Calculated properties

Compound & Symmetry & System & Functional & Remark & Result \\
\hline
CaIr$_2$Zr & P4/mmm, No. 123 & neutral point defect V$_{Ca}$, 32-atom cell & HISS & - & N(E) within ~0.4 eV of E$_F$ 0.285 states/eV per atom \\
ZrTi2TaGe2 & P4mm & neutral Ti vacancy, 24-atom cell & DFT-HSE06 & - & N(E) within ~0.4 eV of E$_F$ 0.538 states/eV per atom \\
BiSc$_5$Te$_4$ & C2/m, No. 12 & point defect P$_{Te}$ (site 1 of 2), 1 in 12 & DFT (LDA) & - & N(E) within ~0.4 eV of E$_F$ 0.641 states/eV per atom \\
Cu$_8$Ru$_3$ & C2/m, No. 12 & - & DFT-r2SCAN & - & N(E) within ~0.4 eV of E$_F$ 0.943 states/eV per atom \\
Pd$_5$PtY$_2$ & Pbam, No. 55 & neutral point defect Kr$_{i}$, 32-atom cell & DFT-PBEsol & - & N(E) within ~0.4 eV of E$_F$ 0.420 states/eV per atom \\
Fe$_{15}$Pd & Pm-3m, No. 221 & neutral point defect V$_{Fe}$ (site 1 of 4), 32-atom cell & DFT (LDA) & - & N(E) within ~0.4 eV of E$_F$ 1.100 states/eV per atom; DOS spin polarization near E$_F$ 13.88 %; net μ$_{spin}$ per cell 62.96 Bohr magnetons; highest spin moment of any atom 2.310 Bohr magnetons \\
AlLa$_2$Pt$_4$Si$_3$ & C222, No. 21 & neutral point defect V$_{Pt}$ (site 3 of 3), 30-atom cell & DFT-HSE06 & - & N(E) within ~0.4 eV of E$_F$ 0.439 states/eV per atom \\
Y6AlSb2 & P-62m & neutral C interstitial, 27-atom cell & TM & - & N(E) within ~0.4 eV of E$_F$ 1.170 states/eV per atom \\
Pd7SeTe8 & P3m1 & close pair & r²SCAN-L & - & N(E) within ~0.4 eV of E$_F$ 0.570 states/eV per atom \\
AlB2-type TiB2 & P6/mmm & Re substituting for Ti, 1 in 8 & MS0 & - & N(E) within ~0.4 eV of E$_F$ 0.240 states/eV per atom \\
Ir$_3$Mo$_2$PtW$_2$ & Pmm2, No. 25 & neutral point defect V$_{Ir}$ (site 3 of 3), 32-atom cell & DFT-r2SCAN & - & N(E) within ~0.4 eV of E$_F$ 0.577 states/eV per atom \\
AsPb$_3$Zr$_5$ & P6$_3$/mcm, No. 193 & neutral point defect V$_{Pb}$, 36-atom cell & r²SCAN+rVV10 & - & N(E) within ~0.4 eV of E$_F$ 0.592 states/eV per atom \\
PdPtTi$_2$ & Cmmm, No. 65 & neutral point defect Pt$_{Ti}$, 32-atom cell & DFT-r2SCAN & - & N(E) within ~0.4 eV of E$_F$ 1.025 states/eV per atom \\
GaPt$_6$Y & P4/mmm, No. 123 & point defect Zn$_{Ga}$, 1 in 4 & r²SCAN+SOC & - & N(E) within ~0.4 eV of E$_F$ 0.609 states/eV per atom \\
SrRhNiGa2 & I-4m2 & - & DFT-r2SCAN & - & N(E) within ~0.4 eV of E$_F$ 0.430 states/eV per atom \\
Ni$_3$O$_8$SbZn$_2$ & R-3m, No. 166 & - & DFT-r2SCAN & not the ground state & N(E) within ~0.4 eV of E$_F$ 0.191 states/eV per atom; DOS spin polarization near E$_F$ 95.38 %; highest spin moment of any atom 1.447 Bohr magnetons \\
La2Au4CuGa3 & P-4m2 & Pd substituting for Au (site 3 of 3), 5% Pd & v2-sregTM & - & N(E) within ~0.4 eV of E$_F$ 0.560 states/eV per atom \\
ScCu9Ga2 & C2/m & Hg substituting for Ga, 1 in 6 & BLYP & - & N(E) within ~0.4 eV of E$_F$ 0.460 states/eV per atom \\
Au$_3$Ba$_4$ & P-1, No. 2 & - & DFT-PBEsol & - & N(E) within ~0.4 eV of E$_F$ 0.675 states/eV per atom \\
Ge7Si5C2 & R3m & Sn substituting for Ge (site 7 of 7), 1 in 21 & DFT-HSE06 & - & N(E) within ~0.4 eV of E$_F$ 0.048 states/eV per atom \\
Fe$_8$Mo$_3$Ru & P3m1, No. 156 & neutral point defect V$_{Mo}$ (next to 12 Fe and 4 Mo), 36-atom cell & mBEEF & doubtful & N(E) within ~0.4 eV of E$_F$ 1.009 states/eV per atom; DOS spin polarization near E$_F$ -23.22 %; net μ$_{spin}$ per cell 57.65 Bohr magnetons; highest spin moment of any atom 2.651 Bohr magnetons \\
AgMg$_2$Y$_3$ & P4/mmm, No. 123 & neutral point defect Mg$_{Y}$ (14-fold site), 24-atom cell & DFT-PBEsol & - & N(E) within ~0.4 eV of E$_F$ 0.912 states/eV per atom \\
InIr$_2$O$_6$ & P-31m, No. 162 & neutral point defect N$_{i}$, 27-atom cell & mBEEF & - & N(E) within ~0.4 eV of E$_F$ 0.489 states/eV per atom; DOS spin polarization near E$_F$ -21.87 %; net μ$_{spin}$ per cell 5.554 Bohr magnetons; highest spin moment of any atom 0.829 Bohr magnetons \\
Al$_3$AsN$_2$ & P6$_3$mc, No. 186 & neutral point defect V$_{Al}$ (next to 1 N), 48-atom cell & HSEsol & - & N(E) within ~0.4 eV of E$_F$ 0.054 states/eV per atom \\
Au$_3$MnPd$_{12}$ & P4/mmm, No. 123 & neutral point defect Pd$_{Au}$ (site 1 of 2), 32-atom cell & DFT-r2SCAN & - & N(E) within ~0.4 eV of E$_F$ 1.065 states/eV per atom; highest spin moment of any atom 4.271 Bohr magnetons \\
parkerite-type Bi$_2$Rh$_3$Se$_2$ & - & point defect P$_{Se}$, 1 in 8 & DFT-HSE06 & - & N(E) within ~0.4 eV of E$_F$ 0.287 states/eV per atom \\
IrPd3 & I4/mmm & neutral O interstitial, 32-atom cell & DFT-PBEsol & - & N(E) within ~0.4 eV of E$_F$ 1.346 states/eV per atom \\
Si11C3 & Cm & Sb substituting for Si (site 7 of 11), 1 in 33 & DFT-HSE06 & - & N(E) within ~0.4 eV of E$_F$ 0.103 states/eV per atom \\
Sc$_2$Si$_3$ & Fdd2, No. 43 & point defect Ta$_{Sc}$, 1 in 12 & rev-vdW-DF2 & - & N(E) within ~0.4 eV of E$_F$ 0.391 states/eV per atom \\
Ge$_4$IrRh$_3$Y$_2$ & C222, No. 21 & point defect In$_{Ge}$ (next to 1 Ge and 4 Rh), 1 in 12 & HSEsol & - & N(E) within ~0.4 eV of E$_F$ 0.303 states/eV per atom \\
Ni$_3$Ru$_7$ & P-6m2, No. 187 & - & mBEEF & - & N(E) within ~0.4 eV of E$_F$ 0.965 states/eV per atom; DOS spin polarization near E$_F$ -25.45 %; highest spin moment of any atom 0.813 Bohr magnetons \\
Pt3Cu4 & R3 & Zn substituting for Pt, 8.33% Zn & DFT-PBEsol & - & N(E) within ~0.4 eV of E$_F$ 0.546 states/eV per atom \\